Compound, Space group, Theory, Result
V3CSe3, P21/m, r²SCAN, mean net atomic charge of V from Bader analysis 1.40 e; mean net atomic charge of C from Bader analysis -1.81 e; mean net atomic charge of Se from Bader analysis -0.79 e
Cs2S2O3, "P2_1/c, no. 14", r²SCAN, mean net atomic charge of Cs from Bader analysis 0.88 e; mean net atomic charge of S from Bader analysis 1.26 e; mean net atomic charge of O from Bader analysis -1.43 e
IrAuS2, "P2/c, no. 13", r²SCAN, mean net atomic charge of Au from Bader analysis 0.17 e; mean net atomic charge of Ir from Bader analysis 0.61 e; mean net atomic charge of S from Bader analysis -0.39 e
Hg2AgRb3Cl8, "P-3m1, no. 164", r2SCAN+rVV10, mean net atomic charge of Rb from Bader analysis 0.89 e; mean net atomic charge of Ag from Bader analysis 0.66 e; mean net atomic charge of Hg from Bader analysis 0.85 e; mean net atomic charge of Cl from Bader analysis -0.63 e
BaTeS3, Pnma, r2SCAN+rVV10, mean net atomic charge of Ba from Bader analysis 1.55 e; mean net atomic charge of Te from Bader analysis 1.17 e; mean net atomic charge of S from Bader analysis -0.91 e
InScY2, "Imm2, no. 44", r²SCAN, mean net atomic charge of In from Bader analysis -2.12 e
Ga4Pd2Y5, "Pbam, no. 55", r²SCAN, mean net atomic charge of Y from Bader analysis 1.56 e; mean net atomic charge of Pd from Bader analysis -1.51 e; mean net atomic charge of Ga from Bader analysis -1.19 e
Ga2LiNaSi4O12, "C2, no. 5", r²SCAN, mean net atomic charge of Na from Bader analysis 0.89 e; mean net atomic charge of Li from Bader analysis 0.92 e; mean net atomic charge of Ga from Bader analysis 2.07 e; mean net atomic charge of Si from Bader analysis 3.34 e; mean net atomic charge of O from Bader analysis -1.61 e
Pt4Mg, "I4/m, no. 87", r²SCAN, mean net atomic charge of Mg from Bader analysis 1.65 e; mean net atomic charge of Pt from Bader analysis -0.41 e
Sr2AgGaF8, C2/m, r²SCAN, mean net atomic charge of Ag from Bader analysis 0.73 e; mean net atomic charge of Sr from Bader analysis 1.74 e; mean net atomic charge of Ga from Bader analysis 2.19 e; mean net atomic charge of F from Bader analysis -0.80 e
VHfO4F, "C2/m, no. 12", r²SCAN, mean net atomic charge of Hf from Bader analysis 2.83 e; mean net atomic charge of V from Bader analysis 2.32 e; mean net atomic charge of O from Bader analysis -1.10 e; mean net atomic charge of F from Bader analysis -0.76 e
Au4CuSi, "P4/mmm, no. 123", r²SCAN, mean net atomic charge of Cu from Bader analysis 0.35 e; mean net atomic charge of Au from Bader analysis -0.34 e; mean net atomic charge of Si from Bader analysis 1.01 e
ReCaBaN3, "P6_3/mmc, no. 194", r²SCAN, mean net atomic charge of Ba from Bader analysis 1.45 e; mean net atomic charge of Ca from Bader analysis 1.57 e; mean net atomic charge of Re from Bader analysis 1.42 e; mean net atomic charge of N from Bader analysis -1.48 e
HfAsTe, Immm, r²SCAN, mean net atomic charge of Hf from Bader analysis 1.70 e; mean net atomic charge of As from Bader analysis -0.90 e; mean net atomic charge of Te from Bader analysis -0.79 e
C8H20Br2CoO6, "P-1, no. 2", r2SCAN+rVV10, mean net atomic charge of Co from Bader analysis 1.34 e; mean net atomic charge of H from Bader analysis 0.17 e; mean net atomic charge of C from Bader analysis 0.45 e; mean net atomic charge of O from Bader analysis -1.16 e; mean net atomic charge of Br from Bader analysis -0.68 e
WZrK2N4, "I-4, no. 82", r²SCAN, mean net atomic charge of K from Bader analysis 0.82 e; mean net atomic charge of Zr from Bader analysis 2.30 e; mean net atomic charge of W from Bader analysis 2.46 e; mean net atomic charge of N from Bader analysis -1.60 e
SrAgIn2, R3m, r²SCAN, mean net atomic charge of Sr from Bader analysis 1.38 e; mean net atomic charge of Ag from Bader analysis -0.71 e; mean net atomic charge of In from Bader analysis -0.34 e
BaPuO4(OH)·H2O, "P-1, no. 2", r2SCAN+U, mean net atomic charge of Ba from Bader analysis 1.69 e; mean net atomic charge of Pu from Bader analysis 2.79 e; mean net atomic charge of O from Bader analysis -1.05 e; mean net atomic charge of H from Bader analysis 0.61 e
MgHgS2, R3m, r²SCAN, mean net atomic charge of Mg from Bader analysis 1.68 e; mean net atomic charge of Hg from Bader analysis 0.58 e; mean net atomic charge of S from Bader analysis -1.13 e
Pd8Ge, I4/mmm, r²SCAN, mean net atomic charge of Pd from Bader analysis -0.07 e; mean net atomic charge of Ge from Bader analysis 0.53 e
AuAg3Ba, "I4mm, no. 107", r²SCAN, mean net atomic charge of Ba from Bader analysis 1.35 e; mean net atomic charge of Ag from Bader analysis -0.20 e; mean net atomic charge of Au from Bader analysis -0.76 e
La3NSe3, "P2_1/c, no. 14", r2SCAN+rVV10, mean net atomic charge of La from Bader analysis 1.85 e; mean net atomic charge of N from Bader analysis -1.64 e; mean net atomic charge of Se from Bader analysis -1.30 e
PbGa5Ba5, "P-6m2, no. 187", r²SCAN, mean net atomic charge of Ba from Bader analysis 1.09 e; mean net atomic charge of Ga from Bader analysis -0.67 e; mean net atomic charge of Pb from Bader analysis -2.10 e
Hg3Ca4Sb, "I4/mmm, no. 139", r²SCAN, mean net atomic charge of Ca from Bader analysis 1.37 e; mean net atomic charge of Hg from Bader analysis -1.26 e; mean net atomic charge of Sb from Bader analysis -1.69 e